Computed values

Compound	Symmetry	Functional	E_f [eV/atom]	observed
LiUIBr4	C2/m	r²SCAN+U	-1.5	-
Ag2CuF4	Cmmm	r²SCAN+U	-1.4	-
gadolinium cobalt bromide Gd₂Co₂Br	#187	r2SCAN	-0.7	-
samarium nickel bromide Sm₆NiBr₁₀	#2	r²SCAN+rVV10	-1.8	-
intermetallic Y₂Rh₃PtIn₂	#156	r2SCAN	-0.8	-
ScPd6In8	R-3	r2SCAN	-0.6	-
Ag2CuSnSe4	I-4	r²SCAN+rVV10	-0.2	-
calcium lanthanum tantalum oxide Ca₂LaTaO₆	#148	r2SCAN	-3.4	-
C₁₂H₁₁ClN₄O₂Pd	#12	r²SCAN+rVV10	-0.1	-
intermetallic Sc₂PdGa₈	#123	r2SCAN	-0.5	-
CaRh2In9	P6/mmm	r2SCAN	-0.4	-
LiBrO₃	#4	r²SCAN+rVV10	-0.6	LiBrO3 (phase not stated): formation enthalpy -82.93 kcal/mol (298 K)
Li3Sc2NpSe6	C2/m	r2SCAN	-1.8	-
yttrium chromium aluminum carbide Y₂CrAlC	#123	r2SCAN	-0.4	-
FeSnF4	P-1	r²SCAN+U	-2.5	-
C₆H₇N₃	#14	r²SCAN+rVV10	0.1	-